Calculated properties

DFT-r2SCAN run on cubic AlHfCo2 (Fm-3m) finished: average Bader volume of Co = 17.0 Å3, average Bader volume of Hf = 12.7 Å3, average Bader volume of Al = 8.1 Å3
r2SCAN shifted to the HSE06 gap run on monoclinic Ba5SiO4Cl6 (C2/c) finished: refractive index at 589 nm for light polarized at 32° to a = 1.75, refractive index for 589 nm light polarised parallel to the b-axis = 1.75, 589 nm refractive index for polarization 17° off the c-axis = 1.76
DFT-r2SCAN run on trigonal Cd2RbCs3F9 (P-3m1) finished: per-atom electron population of the occupied F(2p) states = 5.7, centre of gravity of the occupied F 2p states with respect to the Fermi energy = -1.58 eV
r2SCAN+U run on orthorhombic PuNa2Cl5 (Cmcm) finished: absolute local spin moment on Pu including SOC = 4.53 μB, net spin moment μS from a spin-orbit calculation = 4.85 μB per formula unit
DFT-r2SCAN run on tetragonal Al2Pd9Hf (P4/mmm) finished: imaginary part of the interband dielectric function at 0.5 eV = 56, imaginary part of the interband dielectric function at 0.75 eV = 45, imaginary part of the interband dielectric function at 1 eV = 24, imaginary part of the interband dielectric function at 1.25 eV = 21, imaginary part of the interband dielectric function at 1.5 eV = 26, imaginary part of the interband dielectric function at 2 eV = 30
DFT-r2SCAN run on orthorhombic calcium magnesium silicide (Pnma) finished: convex hull distance ΔE_hull = 0.0 meV per atom, cohesive energy = 3.32 eV/atom, ρ_calc = 2.24 g/cm3
r2SCAN shifted to the HSE06 gap run on monoclinic lithium metaphosphate (P21/c) finished: zero-frequency electronic refractive index = 1.53, electronic contribution to the dielectric constant = 2.34, 589 nm refractive index = 1.54, long-wavelength birefringence = 0.028, Δn(589 nm) = 0.029, Abbe coefficient = 85
r2SCAN+rVV10 run on C8H12FeKN8 (C2/c) finished: 44 component of the elastic stiffness tensor in Voigt notation = 9.3 GPa, 55 component of the elastic stiffness tensor in Voigt notation = 8.1 GPa, 66 component of the elastic stiffness tensor in Voigt notation = 9.0 GPa, 15 component of the elastic stiffness tensor in Voigt notation = 1.1 GPa, 25 component of the elastic stiffness tensor in Voigt notation = 4.0 GPa, 35 component of the elastic stiffness tensor in Voigt notation = 1.5 GPa
r2SCAN+U run on triclinic Pu3CuRb2O12 (P-1) finished: Cu atomic magnetic moment μ(Cu) = 0.58 μB
DFT-r2SCAN run on La5Ti2O12 (C2/m) finished: bulk elastic modulus = 136 GPa
r2SCAN+rVV10 shifted to the HSE06 gap run on monoclinic TiPdSe2 (C2/m) finished: zero-frequency electronic refractive index = 3.99, electronic contribution to the dielectric constant = 15.9, 589 nm refractive index = 3.49, long-wavelength birefringence = 0.932, Δn(589 nm) = 0.337, threshold energy for direct absorption of 1 per micrometer = 1.19 eV
DFT-r2SCAN run on orthorhombic PdNiY6 (Pmc21) finished: magnetic polarization J = 0.079 T, spin polarization P at the Fermi energy = 14 %
DFT-r2SCAN run on orthorhombic Pd8TiSb2 (Immm) finished: ρλ along the worst axis = 44.6 ×10⁻¹⁶ Ω m²
r2SCAN+rVV10 run on trigonal Fe3La2 (P-3m1) finished: EFG tensor eigenvalue Vzz for La = 6.81 ×10²¹ V/m², quadrupole asymmetry parameter for lanthanum = 0.00, La NQCC (absolute value) = 33.9 MHz, highest-frequency La NQR line = 7.27 MHz
r2SCAN+rVV10 run on Pd(NO3)2 (P21/c) finished: 46 component of the elastic stiffness tensor in Voigt notation = -0.8 GPa
DFT-r2SCAN run on hexagonal Co3YSi2 (P6/mmm) finished: imaginary part of the interband dielectric function at 3 eV = 10, imaginary part of the interband dielectric function at 5 eV = 8.6
DFT-r2SCAN run on tetragonal ordered Ga0.75Al0.25P (I-42m) finished: EFG tensor eigenvalue Vzz for Al = 0.007 ×10²¹ V/m², quadrupole asymmetry parameter for aluminum = 0.00, Al NQCC (absolute value) = 0.026 MHz, highest-frequency Al NQR line = 0.008 MHz, EFG tensor eigenvalue Vzz for P = -2.15 ×10²¹ V/m², quadrupole asymmetry parameter for phosphorus = 0.02
r2SCAN shifted to the HSE06 gap run on Ba2Si (Pnma) finished: calculated excess of the optical onset over the energy gap = 0.05 eV, threshold energy for direct absorption of 10 per micrometer = 1.22 eV, direct absorption coefficient at 589 nm = 60 per μm, ideal solar cell efficiency η (thickness L = 0.5 μm, direct absorption) = 5.0 %
DFT-HSE06 run on triclinic Li8Be5B6O18 (P-1) finished: calculated VBM–CBM gap = 7.67 eV
r2SCAN+U run on tetragonal UNaRb2F8 (I-4m2) finished: minimum U–F interatomic distance = 2.20 angstrom, minimum Na–F interatomic distance = 2.63 angstrom, minimum Rb–F interatomic distance = 2.73 angstrom
r2SCAN+U+rVV10 run on K3Cu2NiBr9 (C2/m) finished: net spin moment = 0.00 μB per atom
DFT-r2SCAN run on monoclinic Zn8AuAg2 (C2/m) finished: imaginary part of the interband dielectric function at 0.5 eV = 103, imaginary part of the interband dielectric function at 0.75 eV = 66, imaginary part of the interband dielectric function at 1 eV = 51, imaginary part of the interband dielectric function at 1.25 eV = 38, imaginary part of the interband dielectric function at 1.5 eV = 34, imaginary part of the interband dielectric function at 2 eV = 26
r2SCAN+rVV10 run on rhombohedral UOICl (R3m) finished: U atomic magnetic moment μ(U) = 1.60 μB, O atomic magnetic moment μ(O) = -0.05 μB
DFT-r2SCAN run on orthorhombic CrMo (Imma) finished: Cr NQCC (absolute value) = 4.20 MHz, highest-frequency Cr NQR line = 2.34 MHz